DFT results

Compound & Symmetry & System & Method & Result \\
\hline
MnWSn & P63/mmc & - & SevenNet-0 (machine-learned potential) & V/N 17.0 A^3/atom \\
W$_4$STe$_7$ & Cm, no. 8 & - & optB88-vdW & calculated smallest direct gap 0.644 eV \\
tetragonal Mo$_5$Si$_3$ & - & +1.5% isotropic strain within the (110) plane & PBEsol & mean density of states in a window of roughly ±0.4 eV centred on E$_F$ 0.652 states/eV per atom; strain energy per atom 8.996 meV per atom; mean in-plane stress σ$_∥$ (positive = tensile) 6.790 GPa \\
ScSbS3 & Immm & at 4 GPa & PBE & mean density of states in a window of roughly ±0.2 eV centred on E$_F$ 0.436 states/eV per atom \\
PtMoTe$_4$ & P2/m, no. 10 & - & LDA & mean density of states in a window of roughly ±0.2 eV centred on E$_F$ 0.679 states/eV per atom \\
Nb$_4$AlSiC$_2$ & Pm, no. 6 & under an applied pressure of 20 GPa & PBE & V/N 13.0 A^3/atom \\
HfZrN$_2$ & P$\bar{6}$m2, no. 187 & - & PET-OMat-S (machine-learned potential) & E$_f$ -1.44 eV/atom \\
BaSnPCl & R3m, no. 160 & in the PbSnPCl lattice & PBEsol & calculated smallest direct gap 0.818 eV \\